(101) surface of α-cristobalite SiO2 with a single-silanol density of 4.9 nm⁻², etch step (*O)3Si(OCH3) + HCl(g) → (*O)2SiCl(OCH3) + *OH (HCl breaking the Si-O back bond), A_cell = 1.63 nm²; HSE06-D3(BJ)//r2SCAN+rVV10; computed energy gap Eg of the thin slab with its surface states prior to the reaction 7.31 eV; pre-reaction highest occupied energy level of the slab with respect to vacuum -8.57 eV; lowest unoccupied level of the slab relative to the vacuum level before reaction -1.26 eV; computed energy gap Eg of the thin slab with its surface states at the transition state 6.74 eV; computed post-reaction thin-slab bandgap (products adsorbed, surface states included) 7.03 eV
non-crystalline Si3N4 with areal densities of 4.3 fluorine atoms/nm² and 4.3 NH groups/nm², etch step (*N)2SiF2 + CF4(g) → (*N)SiF3 + *N(CF3) (CF4 breaking the Si-N back bond; once the site has reacted with 1 HF), Si site with initial bond lengths Si-F 1.58, 1.58 Å and Si-N 1.72, 1.74 Å, breaking the 1.72 Å bond, 1.16 nm² cell; HSE06-D3(BJ)//r2SCAN+rVV10 (remark: one patch of a glass that a learned potential made; one site of one small amorphous model; the surface is metastable, as it has a lower form); computed energy gap Eg of the thin slab with its surface states prior to the reaction 5.04 eV; pre-reaction highest occupied energy level of the slab with respect to vacuum -6.97 eV; lowest unoccupied level of the slab relative to the vacuum level before reaction -1.93 eV; computed energy gap Eg of the thin slab with its surface states at the transition state 1.91 eV
slab of Si(111) in which every first-layer atom is bonded to one CH3, etch step (*Si)3Si(CH3) + H2O(g) + H2O(g) → (*Si)2Si(CH3)(OH) + *SiH + H2O(g) (H2O breaking the Si-Si back bond, with a second H2O as the proton's relay), A_cell = 1.15 nm²; HSE06-D3(BJ)//r2SCAN+rVV10 (remark: its k-points omit Γ, so the gap may be too wide; the saddle covers only a later part of the step); computed energy gap Eg of the thin slab with its surface states at the transition state 1.82 eV
Cl-covered Si0.5Ge0.5(100) surface (2×1, 1 Cl on each dimer atom), etch step (*Ge)(*Si)GeCl2 + Cl2(g) → (*Ge)GeCl3 + *SiCl (Cl2 breaking the Ge-Si back bond; once the site has reacted with 1 Cl2), at the Ge that starts bonded to Cl at 2.18, Cl at 2.27, Si at 2.44 and Ge at 2.52 Å, whose 2.44 Å bond breaks, 1.22 nm² cell; HSE06-D3(BJ)//r2SCAN+rVV10 (remark: includes the strain of a crowded layer; its k-points omit Γ, so the gap may be too wide; one random arrangement of the alloy); computed energy gap Eg of the thin slab with its surface states prior to the reaction 1.85 eV; pre-reaction highest occupied energy level of the slab with respect to vacuum -6.56 eV; lowest unoccupied level of the slab relative to the vacuum level before reaction -4.71 eV; computed HOMO–LUMO gap of the thin slab after the step (including surface states, any gaseous product removed) 1.97 eV; top of the slab's occupied states relative to vacuum at the end of the step, with any evolved gas removed -6.83 eV; E_LUMO of the reacted slab (E_vac = 0, any gas product removed) -4.86 eV